Calculated properties

According to r²SCAN-D4//ωB97X-D3(BJ), homolytic cleavage of the B–Cl bond in gaseous BCl (remark: not checked against measurements) has a ΔE_diss(0 K) of 5.26 eV.
According to B2GP-PLYP-D3(BJ)//ωB97X-D3(BJ), Si(SH)₄(g) dissociating to Si(SH)₃(g) and SH(g) (remark: not checked against measurements) has a ΔE_diss(0 K) of 3.63 eV.
At the ωB97M-V//ωB97X-D3(BJ) level, the gas-phase dissociation RhCp(SMe2) → Rh(SMe2) + Cp (remark: not checked against measurements; a ground state's spin is unsure) shows a ΔE_diss(0 K) of 3.07 eV.
According to ωB97M-V//ωB97X-D3(BJ), the gas-phase dissociation HfCl2(NH2) → HfCl2 + NH2 (remark: not checked against measurements) has a ΔE_diss(0 K) of 4.42 eV.
According to PBE0-D3(BJ)//ωB97X-D3(BJ), the gas-phase dissociation AsMe → As + CH3 (remark: not checked against measurements) has a ΔE_diss(0 K) of 2.42 eV.
According to B2GP-PLYP-D3(BJ)//ωB97X-D3(BJ), the gas-phase dissociation ReMe4 → ReMe3 + CH3 (remark: not checked against measurements) has a ΔE_diss(0 K) of 2.71 eV.
According to ωB97M-V//ωB97X-D3(BJ), the vapor-phase elimination of atomic Cl from ZrF₂Cl to give ZrF₂ (remark: not checked against measurements; a ground state's spin is unsure) has a ΔE_diss(0 K) of 5.40 eV.
According to ωB97M-V//ωB97X-D3(BJ), the gas-phase dissociation CF2=CFCH=CH2 → C2F3 + C2H3 (parent molecule: 1,1,2-trifluoro-1,3-butadiene) (remark: not checked against measurements) has a ΔE_diss(0 K) of 5.37 eV.